First-principles data

We ran HSE06@PBE on a sheet of AuHO2 (Pmn21) (5 layers) (remark: doubtful) and found that its conduction band minimum below the vacuum level is 4.89 eV.